{"formula": "tetragonal Nb5Te4(110) slab", "sg": "I4/m, no. 87", "case": "21.8 Å thick film", "xc": "HSEsol", "remark": "doubtful: it includes the strain energy of another functional's geometry", "surface energy [J/m2]": 0.47}
{"formula": "tetragonal Ta3WMn2(101) slab", "sg": "P4/mmm, no. 123", "case": "11.7 Å thick film", "xc": "r²SCAN", "surface energy [J/m2]": 2.90}